| formula | symmetry | case | method | range of the isomer shifts of ¹¹⁹Sn's sites [mm/s] | quadrupole splitting of ¹¹⁹Sn [mm/s] |
|---|---|---|---|---|---|
| monoclinic Y₃SnSe₂ | C2/c | element: Sn | DFT (r2SCAN) | 0.00 | 0.10 |
| hexagonal Zr₅Sn₄ | P6₃/mcm | element: Sn | r2SCAN+rVV10 | 0.22 | 1.42 |